Crystal; Symmetry; Case; Theory; Remark; Result
F-43m InSb containing 2.3×10²⁰ cm⁻³ of Be_In defects (1.56% of In sites); -; neutral dopants in a periodic supercell, undoped r2SCAN+rVV10 lattice parameters; DFT-r2SCAN; not checked against measurements; difference in Fermi level depth in the valence band (with SOC minus without, undoped host, rigid bands, equal hole count) 0.124 eV
amorphous indium gallium zinc oxide with an atomic ratio of In:Ga:Zn = 2:1:1; -; "H atom (of a hydroxyl; nearest O at 0.972 and 2.41 Å; its O has Zn at 2.08 Å (which has 4 O), In at 2.17 Å (6 O), Zn at 2.21 Å (6 O)) at interstitial H (charge +1; as a hydroxyl; nearest metals Zn at 2.5 Å, In at 2.6 Å, Zn at 2.7 Å, Ga at 2.9 Å and Zn at 2.9 Å)"; LAK on r²SCAN geometries; "such values missed their lab check, which had only other elements; a learned potential made the glass; includes a lasting rearrangement of the glass"; "quadrupolar coupling C_Q(²H) 0.283 MHz; asymmetry parameter η of the electric field gradient tensor 0.06"
cubic Y2O3; Ia-3; vacancy of O next to a vacancy of Y, charge 0, spin 1/2, on the Y site with 6 O at a mean 2.28 Å, about C1 symmetry, nucleus: Y with 6 O at 2.19 to 2.32 Å, 2.28 Å from the atom with the most spin; r²SCAN on HSE06 geometries; this charge is never the stable one; net spin within the atom's Voronoi cell -0.012 electrons
reaction Ir(C2H4)2(Cp)* + O* → Ir(cyclo[CCHCHCHCH])(C2H4)2* + OH* on Ir(111) precovered with 7.4 O per nm²; -; A = 1.61 nm²; optB88-vdW//rev-vdW-DF2; "the same calculation in rev-vdW-DF2 missed its lab check on clean surfaces' barriers; the clean surface was searched harder than the layer; the clean surface's cell may differ in width"; ETS(covered) − ETS(clean), both relative to the gas phase 0.48 eV
aqueous conversion of [Ge(C4H3O5)(OH)3]²⁻ (trigonal bipyramidal, singlet, ligand bound by 1 alcohol O and 1 carboxyl O) to [Ge(C4H3O5)(OH)3(H2O)]²⁻ (octahedral, singlet, ligand bound by 1 alcohol O and 1 carboxyl O); -; "balanced by liquid water; ligand, in any protonation state: L-malate"; PBE0-D3(BJ)/SMD//B3LYP-D4 with no outer waters; not checked against measurements; ΔG°(25 °C) 26.4 kJ mol⁻¹
bare (001)-oriented monoclinic ZrO2 surface; -; ordered monolayer of the thiol C4H10S (R-SH → RS* + H*, R = butyl, H* on a surface anion), packing density 2.48 molecules/nm², 2 per supercell; r²SCAN+rVV10 on rev-vdW-DF2 geometries; "not checked against measurements; the surface may rebuild to a lower form"; SAM formation energy per molecule vs the unfunctionalized surface and gas-phase precursor (negative if exothermic) -2.04 eV
amorphous indium gallium zinc oxide with an atomic ratio of In:Ga:Zn = 1:2:1; -; "In atom (bonded to 5 O; to 6 O without the defect; 2.41 Å from the defect) at an O vacancy (charge +2; the missing O was bonded to 2 In and 1 Ga; nearest metals Ga at 2.4 Å, In at 2.4 Å, In at 2.4 Å, Zn at 3.0 Å and In at 3.6 Å)"; DFT-r2SCAN; "such values missed their lab check, which had only other elements; a learned potential made the glass"; "¹¹⁵In quadrupole coupling C_Q (eQV_zz/h) 96 MHz; asymmetry parameter η of the electric field gradient tensor 0.66"
bare (100)-oriented germanium surface with asymmetric dimers in a primitive (2×2) pattern; -; As atom (bonded to 3 H, and to Ge of the surface) of intact adsorbed AsH3, areal coverage of 0.78 per square nanometer; r²SCAN ΔSCF on r²SCAN+rVV10 geometries; "its lab check passed, but had no case like this; its calibration, in a metal, may not carry over; at best metastable, as a reacted form is lower"; As 3d5/2 BE (vs. E_vac of the adsorbate-free surface, one-point calibration to experiment) 48.26 eV